| formula | case | functional | remark | Bader charge of the reacting W atom at the transition state [e] | Bader charge of the reacting C atom at the transition state [e] | Bader charge of the reacting H atom at the transition state [e] |
|---|---|---|---|---|---|---|
| bare W(110) surface | reaction Mo(cht)(CO)3 → C10H7MoO3* + H* (by C-H scission; Mo(cht)(CO)3 = tricarbonyl(cycloheptatriene)molybdenum) at a full inhibitor layer of trimethoxy(propyl)silane (bound by Si(nPr)(OMe)3 → SiC5H13O2* + CH2O* + ½ H2; 2.0 per nm²), less one molecule per cell,, A = 1.48 nm² per cell | r²SCAN+rVV10 | the reference layer relaxed to a lower form | 0.25 | -0.43 | -0.17 |